DFT results

Q: What does r2SCAN give for ZrInGa2 (I-4m2, tetragonal)?
A: The enthalpy of formation is -0.45 eV per atom.

Q: What does RPA@r2SCAN give for InB4PSbAs3 (P1)?
A: The enthalpy of formation is 0.05 eV per atom.

Q: What does HSE06 give for NbSnSeTe3 (P3m1) (remark: doubtful: it includes the strain energy of another functional's geometry)?
A: The enthalpy of formation is -0.28 eV per atom.

Q: What does MACE-MPA-0 (machine-learned potential) give for TaFe2Ga (Fm-3m)?
A: The enthalpy of formation is -0.27 eV per atom.

Q: What does PET-MAD-S 1.6 (machine-learned potential) give for VMoP2 (Pmm2) (1 + 1 superlattice)?
A: The enthalpy of formation is -0.82 eV per atom.

Task: estimate the optB86b-vdW result for In2GaAl2N5 (I-4m2, tetragonal) (remark: doubtful: it includes the strain energy of another functional's geometry).
Answer: enthalpy of formation -0.71 eV per atom

Q: What does rev-vdW-DF2 give for HfWGe2Si2 (P4mm, tetragonal) (remark: doubtful: it includes the strain energy of another functional's geometry)?
A: The enthalpy of formation is -0.16 eV per atom.

Q: What does HSE06 give for Ti3Ge (Pm-3m, cubic)?
A: The enthalpy of formation is -0.41 eV per atom.